Computed values

1. Nb2CoRh5 [I4/mmm, No. 139]: r2SCAN meta-GGA density 11.21 g/cm³, mean distance to the nearest neighbour 2.706 Å, lattice constant a 5.429 Å, lattice constant c 7.629 Å, mean distance from Rh to its 12 nearest neighbours 2.709 Å, mean distance from Co to its 12 nearest neighbours 2.709 Å